DFT results

Q: What does GAM give for Zn$_{2}$Cu$_{2}$ZrSr (space group P$\bar{3}$m1, no. 164)?
A: The average volume per atom is 21.1 A^3/atom.